Computed values

crystal	case	method	remark	ΔE_seg of Y from the middle of the slab (favorable if < 0) [eV per Y]
unsupported (101) thin film of I41/amd anatase TiO₂ with a thickness of 6 metal-atom layers	bare 2×1 supercell of 39 Å² with 1 Y substituting for Ti and 1 interstitial H, dopants in the surface cation layer	PBEsol on r2SCAN+rVV10 geometries	the same calculation in r2SCAN+rVV10 missed its lab check	-0.610